Calculated properties

r2SCAN+rVV10 gives PtSn2TaSe8 [P3m1, no. 156] a computed energy band gap of 0.00 eV.
HSE06 gives ZrHf2O [Cc, no. 9] (under biaxial strain of +1% in the (001) plane) a computed energy band gap of 0.00 eV.
PBEsol gives PbTiScN [P-3m1, no. 164] (in the unit cell of ScTiSnN) a computed energy band gap of 0.00 eV.
GW (G₀W₀@r2SCAN) gives Ge6Se5Te [C2/m] (remark: doubtful: the gap is so narrow that the bands may be crossed or inverted) a computed energy band gap of 0.09 eV.